{"formula": "InGaAl2N4", "sg": "Amm2", "xc": "DD-RSH-CAM", "computed band gap [eV]": 3.29}
{"formula": "Nb3Mo", "sg": "C2/m", "xc": "PBEsol+DMFT", "computed band gap [eV]": 0.00}
{"formula": "MgPdNiIn", "sg": "F-43m", "xc": "HSE06", "computed band gap [eV]": 0.00}
{"formula": "Rb2ZnO2", "sg": "I4/mmm", "xc": "HSE06", "computed band gap [eV]": 3.39}
{"formula": "Mg3Sc4Ti", "sg": "P4/mmm", "xc": "rVV10", "computed band gap [eV]": 0.00}
{"formula": "ReMoB2", "sg": "Amm2", "xc": "GGA-PBEsol", "computed band gap [eV]": 0.00}
{"formula": "BeTe (beryllium telluride)", "sg": "F-43m", "case": "uniaxially strained by -1.5% along [110]", "xc": "WC", "computed band gap [eV]": 2.81, "experiment": "unstrained BeTe (F-43m): band gap = 2.8 eV"}
{"formula": "CoPdAs", "sg": "F-43m", "case": "in the RuPdAs lattice", "xc": "r²SCAN", "computed band gap [eV]": 0.00}
{"formula": "CsZnTlF4", "sg": "I4mm", "xc": "LDA", "computed band gap [eV]": 4.07}
{"formula": "Ga4PSb3", "sg": "Cmmm", "xc": "HSE06", "computed band gap [eV]": 0.00}
{"formula": "La4N2O3", "sg": "C2/m", "xc": "HSE06", "computed band gap [eV]": 2.60}
{"formula": "AlPt2Si2", "sg": "C2/m", "xc": "HSE12", "computed band gap [eV]": 0.00}
{"formula": "Mg3Al", "sg": "Pm-3m", "xc": "GGA-PBEsol", "computed band gap [eV]": 0.00}
{"formula": "RbCa2Cl5", "sg": "Immm", "case": "P = 1.5 GPa", "xc": "ωB97X", "computed band gap [eV]": 11.27}
{"formula": "HgPb3S3Se", "sg": "Pmmm", "xc": "HSE06", "computed band gap [eV]": 0.00}
{"formula": "InGaPAs", "sg": "Pmm2", "xc": "M06-SX", "computed band gap [eV]": 1.28}
{"formula": "In3Al3NP5", "sg": "P3m1", "xc": "rMS-RPBEl", "computed band gap [eV]": 0.00}
{"formula": "NaRhS2", "sg": "P-3m1", "case": "uniaxially strained by +1% along [11-20]", "xc": "TASK", "computed band gap [eV]": 1.48}
{"formula": "Sc2PbTiO6", "sg": "R3", "case": "(0001) biaxial strain, ε = +3.6%", "xc": "HSE06", "computed band gap [eV]": 3.59}
{"formula": "SnCdS2", "sg": "R-3m", "xc": "LDA", "remark": "doubtful: the gap is so narrow that the bands may be crossed or inverted", "computed band gap [eV]": 0.04}
{"formula": "TeCl3", "sg": "Cm", "case": "P = 6 GPa", "xc": "DSH", "computed band gap [eV]": 4.24}
{"formula": "NiSi (nickel monosilicide)", "sg": "Pmmn", "case": "in the NiAl lattice", "xc": "optB88-vdW", "computed band gap [eV]": 0.00, "experiment": "unstrained NiSi (Pnma): band gap = 0 eV (metallic, no gap)"}
{"formula": "InAl2P3", "sg": "P3m1", "xc": "MVS", "computed band gap [eV]": 1.82}
{"formula": "Li2HfWO6", "sg": "R-3", "xc": "HSE06", "computed band gap [eV]": 4.34}